hafnium(IV) sulfide, atomically thin sheet; PBE; ionization potential: 6.40 eV
indium(II) sulfide, atomically thin sheet, in-plane uniaxial ε = +1.6%, ⊥ shortest lattice translation, other dimensions kept constant; PBE+D2; ionization potential: 6.31 eV